First-principles data

| formula | space group | method | r2SCAN electron mean free path at 300 K [nm] |
|---|---|---|---|
| MgCu2CdSb2 | P-4m2, no. 115 | phonons alone in r2SCAN, at 300 K | 15.6 |